Calculated properties

[HSE06+D3] PTe16Se7O56 (space group Cm): total magnetic moment per atom = 0.00 Bohr magnetons per atom
[r2SCAN+rVV10] Mg4Te3Se (space group P-4m2): elongation of the crystal's equilibrium form = 1, flatness of the equilibrium crystal habit = 1.02, largest {hkl} Wulff area fraction = 67 %, area-averaged γ of the equilibrium crystal shape (ECS) = 0.491 J/m², formation energy of a 5 nm nanoparticle = -0.994 eV atom⁻¹, sphericity of the equilibrium crystal shape = 0.91
[r2SCAN+rVV10] Bi₃Se₂ (space group R3̄m), (011̄2) slab: workfunction = 4.07 eV
[r2SCAN+rVV10] sodium lutetium sulfide (space group R3̄m): bulk modulus K = 55 GPa